Calculated properties

According to r2SCAN, AgRhSrGe (P4/nmm) has an electric field gradient Vzz at Ag of 13.0 ×10²¹ V/m², an Ag quadrupolar asymmetry parameter ηQ of 0.00, an electric field gradient Vzz at Ge of -0.52 ×10²¹ V/m², a Ge quadrupolar asymmetry parameter ηQ of 0.00, a Ge NQCC (absolute value) of 2.45 MHz and a highest Ge NQR frequency of 0.408 MHz.
According to HSE06, SnAu2BaSe4 (I222) has a calculated lowest direct bandgap of 1.23 eV, a calculated band gap with SOC of 1.20 eV and a calculated Eg^dir (with SOC) of 1.20 eV.
According to r2SCAN, IrLaBa3O6 (R-3c) has an elastic shear modulus of 48.4 GPa, an elastic modulus of 126 GPa, a Poisson's ratio σ of 0.30, a crystallographic density Dx of 7.52 g/cm³, a bulk modulus −V(∂P/∂V) of 103 GPa and a universal elastic anisotropy index of 0.27.
According to r2SCAN+rVV10, Cs2Ga6Ge3Te14 (P-3m1) has a Ga NQCC (absolute value) of 11.8 MHz and a highest Ga NQR frequency of 5.92 MHz.